{"compound": "hydrolytic cleavage of the silicon–nitrogen bond of the SiBN model compound SiF3-NHBH2 by H2O in an aqueous medium", "system": "microsolvated by 3 additional waters, in pure water, associative channel", "method": "ωB97M-V/SMD//B3LYP-D4", "remark": "this method missed its lab check; no saddle was found, so a constrained structure stands in for it", "relative electronic energy of TS1 (Si–O bond forming, separated reactants = 0) [kJ mol⁻¹]": -24.7}
{"compound": "reaction in which HO2⁻ in water oxidizes the silicon–silicon bond of the Si model cluster SiH2(SiH3)-SiH3", "system": "no extra waters treated explicitly, 1 molar etchant, oxidation in multiple steps", "method": "ωB97M-V/SMD//B3LYP-D4", "remark": "this method missed its lab check; no saddle was found, so a constrained structure stands in for it; with so few waters the separated reactants lie too high, so the etchant seems too reactive", "relative electronic energy of TS1 (Si–O bond forming, separated reactants = 0) [kJ mol⁻¹]": -12.8}
{"compound": "the aqueous cleavage of the Si-Si bond of Si(SiH3)3-SiH3 (a cluster model of silicon) by F⁻ with NH4⁺", "system": "3 further explicit waters, etchant at 1 mol/L, its parts already together, direct path with no adduct", "method": "ωB97M-V/SMD//B3LYP-D4", "remark": "this method missed its lab check; no saddle was found, so a constrained structure stands in for it", "electronic energy of the first transition state relative to the separated reactants (Si-F forms and Si-Si breaks) [kJ/mol]": 79.5}